DFT results

## hydroxylated wz-ZnO(0001) (5.6 μ-OH nm⁻²), surface Zn atom (bonded to 3 O, and to O of the adsorbate; 1.3 Å below the adsorbate-free surface's top heavy atom) beside adsorbed atomic O, adsorption density 0.92 nm⁻²
PBEsol ΔSCF on r²SCAN+rVV10 geometries results
remark: the slab has an unscreened polarization field; the slab's own field lowers the top's lines by roughly 0.2 eV against the substrate's; a bond of the surface opens
core-level Zn 2p3/2 binding-energy shift (relative to the substrate's own line): 0.33 eV